DFT results

Be substituting for Ta in amorphous Cu50Ta50, averaged over sites by DFT (r2SCAN) (remark: a learned potential made the glass) → magnetic moment of Be 0 μB, distance from Be to its nearest atom 2.35 Å
Ti5Si3 (space group P63/mcm), beryllium at an interstitial site (Be(i)) by DFT (r2SCAN) → magnetic moment of Be 0.01 μB, relaxation volume 7.2 Å³, shortest Be-Ti distance 2.35 Å